Calculated properties

compound & space group & system & method & remark & result \\
\hline
B2 ScRh & Pm-3m & - & r²SCAN with spin–orbit coupling & The undoped crystal's own electrons and holes change the coefficient by 10 μV/K or more up to 10²¹ per cm³ at 300 K, up to 10²¹ at 600 K and up to 10²¹ at 900 K, and the second set's often at heavier doping and lower temperature too. Those values, of which some even have their sign reversed, hang on the overlap, and on giving electrons and holes the same relaxation time & thermopower S (undoped, T = 300 K) -2 uV/K; thermopower S (undoped, T = 600 K) -5 uV/K; thermopower S (undoped, T = 900 K) -8 uV/K \\
CuCrTeO6 & P42nm & at 600 K & r2SCAN meta-GGA & - & median mean free path of heat carriers 16 nm; median v$_g$ of heat-carrying phonons 3.8 km/s; median τ$_{ph}$ (heat carriers) 3.8 ps \\
CaAl$_{12}$O$_{19}$ & P6$_3$/mmc, hexagonal & n-type carriers & r²SCAN with spin–orbit coupling & - & thermopower at 600 K for a doping level of 1e+18 cm⁻³ -489 uV/K; thermopower at 600 K for a doping level of 1e+19 cm⁻³ -294 uV/K; thermopower at 600 K for a doping level of 1e+20 cm⁻³ -119 uV/K \\
CuAu-ordered CuInS$_2$ & P$\bar{4}$m2, tetragonal & - & r2SCAN meta-GGA & - & (∂E$_g$/∂T)_V at 300 K -0.04 meV/K; fixed-lattice el-ph contribution to ΔE$_g$(ZPR) -35 meV; constant-volume vibrational band-gap renormalisation at 300 K -34 meV \\
ScTaO$_4$ & Pnc2, orthorhombic & at a temperature of 300 K & r2SCAN meta-GGA & - & a-axis lattice thermal conductivity of a single 100 nm grain 5.8 W/m-K; single-grain lattice thermal conductivity κ$_l$ (b axis, 100 nm grain) 6.3 W/m-K; κ$_L$ along c in a single 100 nm grain 5.4 W/m-K \\
SrPt(BO$_3$)$_2$ & R$\bar{3}$, rhombohedral & - & r2SCAN meta-GGA & - & vibrational Helmholtz energy A$_{vib}$ at 50 K 98 meV/atom; vibrational Helmholtz energy A$_{vib}$ at 100 K 97 meV/atom; vibrational Helmholtz energy A$_{vib}$ at 200 K 89 meV/atom; vibrational Helmholtz energy A$_{vib}$ at 298 K 76 meV/atom; vibrational Helmholtz energy A$_{vib}$ at 600 K 4 meV/atom; vibrational Helmholtz energy A$_{vib}$ at 1000 K -141 meV/atom \\
Cu3VO4 & I-42m & - & r2SCAN meta-GGA & - & average electronic permittivity ε$_{el}$ 10.04 \\
Bi$_3$AsTe$_3$ & P2$_1$/m, monoclinic & - & r²SCAN with spin–orbit coupling & The undoped crystal's own electrons and holes change the coefficient by 10 μV/K or more up to 10²⁰ per cm³ at 300 K, up to 10²¹ at 600 K and up to 10²¹ at 900 K, and the second set's often at heavier doping and lower temperature too. Those values, of which some even have their sign reversed, hang on the overlap, and on giving electrons and holes the same relaxation time. r2SCAN can close a real gap. HSE06 gives these bands no gap & undoped electrical conductivity over relaxation time along the best-conducting direction at 300 K 13 ×10¹⁸ per Ω m s; undoped electrical conductivity over relaxation time along the best-conducting direction at 600 K 22 ×10¹⁸ per Ω m s; undoped electrical conductivity over relaxation time along the best-conducting direction at 900 K 32 ×10¹⁸ per Ω m s; σ$_2$/τ (undoped, 300 K) 9.1 ×10¹⁸ per Ω m s; σ$_2$/τ (undoped, 600 K) 17 ×10¹⁸ per Ω m s; σ$_2$/τ (undoped, 900 K) 29 ×10¹⁸ per Ω m s \\